First-principles data

crystal	space group	case	functional	density of states N(E) averaged over approximately EF ± 0.2 eV [states/eV per atom]
ordered Zr0.6Ti0.4N	I4/mmm	(110) surface plane, 8.9 Å film	GGA-PBEsol	0.437
LaNiCuSi2	I-4m2	(100) surface plane, 6.1 Å film	HISS	0.452